Calculated properties

When B11 TiAg (P4/nmm) is calculated with PBE, the DOS near E$_F$ (about ±0.2 eV) is 0.480 states/eV per atom and the average band velocity magnitude at E$_F$ is 3.873 10⁵ m/s.